DFT results

We ran PBEsol on a neutral Fe-on-Sc antisite (site 2 of 5) in Sc12FeAl3 (P4/mmm) (32-atom cell, from the pure elements) and found that its formation energy is 0.71 eV.
When a neutral missing oxygen atom (site 2 of 4) in ordered Ta0.5Nb0.5O2 (I41) (24-atom simulation cell, with respect to the elemental phases) is calculated with r2SCAN, the formation energy is 5.80 eV.
We ran SevenNet-0 (machine-learned potential) on a neutral missing zinc atom (site 1 of 2) in MgCdZn2O4 (I-4) (32-atom simulation cell, with respect to the elemental phases) and found that its formation energy is 5.25 eV.
When a neutral missing aluminum atom (next to 4 Ag and 8 Al) in TiAgAl2 (P4mm) (32-atom simulation cell, with respect to the elemental phases) is calculated with HSE06 (remark: doubtful: it includes the strain energy of another functional's geometry), the formation energy is 0.35 eV.
When a neutral K vacancy in rock-salt KCl (Fm-3m) (32-atom cell, K-rich) is calculated with PBEsol, the formation energy is 5.33 eV.
We ran PET-MAD-S 1.6+D3(BJ) (machine-learned potential) on a neutral S interstitial in Cd6S5Se (R3) (24-atom cell, from the pure elements) and found that its formation energy is 1.22 eV.
When a neutral missing gallium atom (next to 10 Ga, 1 Sr and 3 Zn) in SrZn3Ga9 (P-1) (26-atom simulation cell, with respect to the elemental phases) is calculated with HSE06 (remark: doubtful: it includes the strain energy of another functional's geometry), the formation energy is 0.24 eV.
When a neutral missing lanthanum atom (14-fold site) in Mg3La4 (Cmmm) (supercell of 28 atoms, under magnesium-rich conditions) is calculated with PBEsol, the formation energy is 0.98 eV.
When a neutral Bi vacancy (site 1 of 2) in a sheet of Bi2O2BrI (24-atom cell, from the pure elements) is calculated with SOGGA (remark: doubtful: it includes the strain energy of another functional's geometry), the formation energy is 6.02 eV.
When a neutral missing nitrogen atom in ZnTa2N4 (Fd-3m) (28-atom simulation cell, with respect to the elemental phases) is calculated with mBEEF (remark: doubtful: it includes the strain energy of another functional's geometry), the formation energy is 2.75 eV.
We ran PBEsol on a neutral nickel-on-platinum antisite in Fe2CoPt2Ni3 (P4mm) (32-atom simulation cell, with respect to the elemental phases) and found that its formation energy is 0.05 eV.
We ran MS-B86bl on a neutral missing oxygen atom in CaBi2O6 (P-31m) (27-atom simulation cell, with respect to the elemental phases) (remark: doubtful: it includes the strain energy of another functional's geometry) and found that its formation energy is 1.44 eV.
When a neutral hydrogen interstitial in Cu2Cr3AsS8 (R-3m) (28-atom simulation cell, with respect to the elemental phases) is calculated with PBEsol, the formation energy is 0.55 eV.
When a neutral hydrogen interstitial in SnZnSe2 (Pmmn) (32-atom simulation cell, with respect to the elemental phases) is calculated with r2SCAN, the formation energy is 1.64 eV.
When a neutral missing scandium atom in Sc3ZnO (Pm-3m) (40-atom simulation cell, with respect to the elemental phases) is calculated with HSE06 (remark: doubtful: it includes the strain energy of another functional's geometry), the formation energy is 1.17 eV.
When a neutral missing barium atom in Ba2AgAuAs2 (P-6m2) (24-atom simulation cell, with respect to the elemental phases) is calculated with r2SCAN (remark: doubtful), the formation energy is 4.33 eV.